Calculated properties

Within GGA-PBEsol, a neutral Zr-on-Nb antisite in rhombohedral Zr<sub>3</sub>NbC<sub>4</sub> (space group R-3m) (vs. pure elements, 32 atoms/cell) (remark: doubtful: it includes the strain energy of another functional's geometry) is found to have a formation energy of -0.7 eV.
The neutral Hf vacancy in hexagonal HfN (space group P6<sub>3</sub>/mmc) ((0001) biaxial strain ε = -3%, 36-atom cell, Hf-rich limit) was studied in MACE-MPA-0 (machine-learned potential), where its formation energy equals 2.8 eV.